Calculated properties

1. gaseous Ru(CO)2(PH3), name: dicarbonyl(phosphine)ruthenium: ωB97M-V without VV10//ωB97X-D3(BJ) dipole moment μ 4.90 D
2. Zr₃O (P6₃22), r2SCAN structure: HSE06 Sharvin conductance per unit area through the (0001) plane 0.464 ×10¹⁵ S/m², Sharvin conductance per unit area through the (101̄0) plane 0.216 ×10¹⁵ S/m², Sharvin conductance per unit area through the (112̄0) plane 0.218 ×10¹⁵ S/m², Sharvin conductance per unit area through the (101̄1) plane 0.383 ×10¹⁵ S/m²
3. gas-phase reaction Ta(NEtMe)5 + H2O → Ta(NEtMe)4(OH) + HNEtMe: PBE0-D3(BJ) (remark: not checked against measurements) molar enthalpy of reaction, Δ_rH_m, at 298 K -49.5 kJ/mol, reaction entropy at a temperature of 298 K and a pressure of 1 bar 62 J/(mol K)
4. polar orthorhombic (Pca21) HfO2 with Y on 6.25% of the cation sites and compensating vacancies on 1.56% of the O sites, stress-free, one quasi-random Hf30Y2O63 cell, uniform polarization reversal with oxygen crossing the cation planes, through Pbcm: r2SCAN+rVV10 anion switching displacement relative to the cations (mean) 0.706 Å, average dynamical charge per anion along the switching path -2.03 e
5. m-ZrO₂(1̄11) hydroxylated with 4.5 bridging OH nm⁻², (cyclopentadienyl)tris(dimethylamido)hafnium adsorbed, 1.33 nm² cell: optB88-vdW//r2SCAN+rVV10 (remark: not checked against measurements; a lower, reacted state exists; includes a rearrangement of the surface) adsorption energy for molecular (undissociated) adsorption, negative if favourable -1.27 eV
6. O₂ molecule at an interstitial site in amorphous InGaZnO with an In:Ga:Zn ratio of 2:1:3, at a site beside a void where it rests at charge 0 as a triplet O2 molecule, with O bonded to Zn at 2.32 Å, and O bonded to Zn at 2.35 Å: r2SCAN (remark: a learned potential made the glass; not checked against measurements, and a related check on crystals missed; one site in one model) double acceptor level (−2/−1) below Ec 0.73 eV
7. reaction CuCl(OH)(g) + e⁻ → Cu(OH)⁺(g) + Cl(g) + 2e⁻: CCSD(T)//ωB97X-D3(BJ) (remark: not checked against measurements) thermochemical threshold Eth(0 K) 12.36 eV
8. gas-phase reaction Zr(NMe2)3(NEtMe) → Zr(NMe2)3 + NEtMe: CCSD(T)//PBE0-D3(BJ) (remark: not checked against measurements) bond dissociation enthalpy (BDE) at 298 K 373.6 kJ/mol
9. metathesis reaction IrCl₃ + Al(CH₃)₃ → Ir(CH₃)Cl₂ + Al(CH₃)₂Cl in the gas phase: ωB97X-D3(BJ) length of the newly formed Ir–C bond in the first product 2.01 Å, first-product Mayer bond order for the newly created Ir–C bond 1.03, Hirshfeld atomic charge of iridium in product 1 0.26 e, Al-Cl bond length in the second product (bond formed by the reaction) 2.11 Å, Mayer bond order (MBO) of the newly formed Al–Cl bond in the second product 1.14, Hirshfeld partial charge q(Al) in the second product 0.58 e
10. clean Ru(0001), (1-ethyl-1,4-cyclohexadiene)(ethylbenzene)ruthenium adsorbed on a full inhibitor layer of pyridine (bound by pyridine → pyridine*; 2.5 per nm²), less one molecule per cell,, 1.57 nm² cell: rev-vdW-DF2//r2SCAN+rVV10 (remark: not checked against measurements) adsorption energy for molecular (undissociated) adsorption, negative if favourable -1.33 eV
11. gallium(III) arsenide (F4̄3m), Si_As substitutional defect at a 30° Shockley partial with Ga core, Burgers vector 1/6⟨112⟩, line along ⟨110⟩, glide plane (111), core structure: glide set, with its core atoms paired along the line, one defect per 16.0 Å of line: r2SCAN (remark: this method missed its lab check in Si; only the best place tried, as it's hardly bound or is repelled; includes the potential of a charged line, which depends on the cell) dislocation binding energy with the Fermi level at the middle of the band gap, positive if attractive, defect charge -1 in the bulk and +1 at the dislocation core -0.06 eV
12. In-Zn-O in the amorphous phase (In:Zn at. ratio 1:1), Zn atom (bonded to 4 O; 3.21 Å from the defect) at interstitial H (charge -1; as a hydroxyl; nearest metals In at 2.3 Å, In at 2.7 Å, Zn at 2.8 Å, In at 2.8 Å and Zn at 3.0 Å): r2SCAN (remark: such values missed their lab check; a learned potential made the glass; it may ionize in a larger cell; metals trap two of the electrons, and in HSE06 such forms are almost never as stable as charge +1; includes a lasting rearrangement of the glass) ⁶⁷Zn quadrupolar coupling constant C_Q 13.6 MHz, EFG asymmetry parameter η 0.81
13. monoclinic P21/c ZrO₂ with 6.25% cation-site Gd doping and 1.56% of O sites vacant for charge compensation, stress-free, one quasi-random Zr30Gd2O63 cell: r2SCAN+rVV10 average Born effective charge of Gd 3.97 e, average Born effective charge of Zr 5.27 e, average Born effective charge of O -2.64 e
14. the aqueous cleavage of the Si-O bond of Si(CH3)3-OSi(OH)3 (a cluster model of a silylated oxide or low-k film) by HCl, 3 further explicit waters, etchant at 1 mol/L, its parts already together, direct path with no adduct: LC-ωPBE-D3(BJ)/SMD//B3LYP-D4 (remark: this method missed its lab check; the change with temperature is unreliable) log10 of the Eyring rate constant per bond (s⁻¹) at 80 °C and 1 M preassociated etchant -4.0
15. rutile stannic oxide (P4₂/mnm), silicon-for-tin substitution, charge +1, spin 1/2, about C2v symmetry, nucleus: Si with 5 O at 1.74 to 1.82 Å, part of the defect, 2.13 Å from the atom with the most spin: HSE06 Voronoi spin population of the atom -0.009 electrons, s contribution to the site's PAW-sphere spin magnetisation -0.001 electrons, PAW-sphere p spin population of the atom -0.003 electrons, d-orbital spin population in the atom's PAW sphere -0.002 electrons
16. gaseous InCl2(OSiMe3), name: dichloro(trimethylsiloxo)indium: PBE0-D3(BJ)//ωB97X-D3(BJ) (remark: not checked against measurements) first vertical ionization energy 9.87 eV, adiabatic ionisation potential (AIP) 8.98 eV, VEA 0.93 eV, AEA 2.26 eV, anion vertical electron detachment energy (VEDE) 3.45 eV